First-principles data

monoclinic Sr2Mg3Zn2 (C2/m); r2SCAN meta-GGA; Fermi-level density of states: 0.63 per eV per atom
monoclinic Tl4WF7 (C2/m); r²SCAN+U; Tl 6s electron count per atom (filled states): 1.8; centroid of the occupied Tl 6s PDOS (E_VBM = 0): -4.06 eV; Tl 6p electron count per atom (filled states): 0.5; centroid of the occupied Tl 6p PDOS (E_VBM = 0): -4.35 eV; W 5d electron count per atom (filled states): 3.8; centroid of the occupied W 5d PDOS (E_VBM = 0): -2.50 eV